We ran PBE0-D3(BJ)//ωB97X-D3(BJ) on the gas-phase electron-impact dissociative ionization e + BBr2I → BBrI⁺ + Br + 2e (remark: not checked against measurements) and found that its thermochemical threshold at 0 K is 11.19 eV.
We ran DFT (PBEsol) on the Mo–vacancy pair moving on the Co sublattice in fluorite-type CoSi2 (path: the lowest for long-range travel) (remark: not checked against measurements) and found that its energy barrier to migration with the cell volume changed hydrostatically by -1.5% is 2.657 eV, its energy barrier to migration with the cell volume changed hydrostatically by +1.5% is 2.476 eV, its migration energy at -2% biaxial strain in the (001) plane for the most favorable orientation is 2.460 eV, its migration energy at +2% biaxial strain in the (001) plane for the most favorable orientation is 2.432 eV, its activation energy for migration in the most favorable orientation, uniaxially stressed along [100] to -1% strain is 2.560 eV and its activation energy for migration in the most favorable orientation, uniaxially stressed along [100] to +1% strain is 2.488 eV.
We ran transition-state theory on rev-vdW-DF2//r²SCAN+rVV10 on the reaction [C3H8Si]H* + RuO4 → [C3H8Si]ORuO2(OH)* at a full inhibitor layer of (dimethylamino)trimethylsilane (bound by SiMe3(NMe2) + H* → SiC3H9* + C2H7N; 2.8 per nm²) on amorphous SiO2 with 4.1 OH per nm² (1.45 nm² cell, gas at 10 Pa) (remark: not checked against measurements; an unconfirmed saddle; one patch of a glass that a learned potential made; the product can fall back, so it assumes a further step that takes 1 s; the slab has a lower form; with estimated vibrations) and found that its base-10 logarithm of the per-site net rate in s⁻¹ at 150 °C, assuming no competing reactions is -9.5, its base-10 logarithm of the per-site net rate in s⁻¹ at 250 °C, assuming no competing reactions is -8.5 and its base-10 logarithm of the per-site net rate in s⁻¹ at 350 °C, assuming no competing reactions is -9.1.
When an O atom (bonded to 1 In and 2 Ga; 3.75 Å from the defect) at interstitial H (charge -1; as a hydroxyl; nearest metals Zn at 2.5 Å, In at 2.7 Å, Ga at 2.9 Å, In at 3.0 Å and In at 3.0 Å) in amorphous InGaZnO4 (cooled at 270 K/ps) is calculated with HSE06 on r²SCAN geometries (remark: such values missed their lab check; a learned potential made the glass; it may ionize in a larger cell; metals trap two of the electrons, and in HSE06 such forms are almost never as stable as charge +1), the ¹⁷O quadrupolar coupling constant C_Q is 4.84 MHz.